We ran r²SCAN on an In atom (bonded to 5 O; to 6 O without the defect; 2.62 Å from the defect) at an O vacancy (charge +2; the missing O was bonded to 2 In and 2 Ga; nearest metals In at 2.3 Å, Ga at 2.5 Å, In at 2.6 Å, Ga at 3.0 Å and Ga at 3.3 Å) in low-density a-InGaZnO4 model with ρ = 5.53 g·cm⁻³ (remark: such values missed their lab check, which had only other elements; a learned potential made the glass) and found that its C_Q(¹¹⁵In) is 144 MHz and its asymmetry parameter η of the electric field gradient tensor is 0.36.